- KNa2SbS4 in I-42m, No. 121: r²SCAN+D3(BJ) (remark: doubtful: it includes the strain energy of another functional's geometry) energy of mixing from Na3SbS4 and K3SbS4 in the I-43m structure -5.747 meV/atom